DFT results

When Hg2Zn3S2Te3 (space group R3m) (+3% shear strain between [1-100] and [11-20]) is calculated with Stillinger-Weber (force field), the wavenumber of the lowest-lying optical phonon at the Brillouin zone centre (negative if imaginary) is 28.40 cm⁻¹.

We ran r²SCAN on IrRu₂Si₃ (space group P4/mmm) and found that its wavenumber of the lowest-lying optical phonon at the Brillouin zone centre (negative if imaginary) is 83.85 cm⁻¹.